DFT results

BaCa3S4 in Cmmm | PET-OMat-S (machine-learned potential) | Voigt–Reuss–Hill shear modulus: 33.11 GPa | Young's modulus (Voigt–Reuss–Hill average): 81.90 GPa | Poisson's ratio (Voigt–Reuss–Hill average): 0.237 | isotropic aggregate V_P: 5.580 km/s | transverse elastic wave velocity in the polycrystal: 3.276 km/s | Θ_D (elastic): 365.1 K
Mg-Cd-Y-Al compound MgCdY6Al4 in P4/mmm | MS-PBEl (remark: doubtful: it includes the strain energy of another functional's geometry) | enthalpy of formation: -0.38 eV per atom